V6IrSi (Pm-3) | r²SCAN | occupation n_3d per V atom 4.0 | band center ε_3d − E_F of occupied V states -1.87 eV | occupation n_5d per Ir atom 7.8 | band center ε_5d − E_F of occupied Ir states -4.09 eV | occupation n_3p per Si atom 3.2 | band center ε_3p − E_F of occupied Si states -3.91 eV
Cs3Er3US8 (R-3m) | r2SCAN+rVV10 | occupation n_3p per S atom 4.8 | normalized first moment of the occupied S 3p projected density of states about the VBM -2.73 eV